Formula, System, Method, Remark, Nuclear quadrupole coupling constant C_Q of ¹⁷O [MHz]
amorphous InZnO_x (In/Zn = 2/1), "O atom (bonded to 1 In and 3 Zn; 3.76 Å from the defect) at an O vacancy (charge +2; the missing O was bonded to 1 In and 3 Zn; nearest metals Zn at 1.8 Å, Zn at 2.0 Å, In at 2.7 Å, Zn at 2.7 Å and In at 3.3 Å)", LAK on r²SCAN geometries, such values missed their lab check; a learned potential made the glass, 2.44